DFT results

At the PBE0-D3(BJ) on r²SCAN+rVV10 geometries level, the reaction Si-C + H2S → Si-SH + H-C of one molecule with one Si-C bond in hydrogenated amorphous SiCN with 39 atomic percent hydrogen (simulated as Si₃₆N₂₂C₂₈H₅₄) (for one representative 1.84 Å Si–C bond, attacked Si coordinated by 2 N and 2 C, leaving C by 2 H and 2 Si, at 106°, 113° and 114° to the breaking bond) (remark: not checked against measurements; the glass is a bond-switching model) shows an energy of the molecule beside the bond before it reacts (relative to the free gas and the empty glass) of 0.57 eV.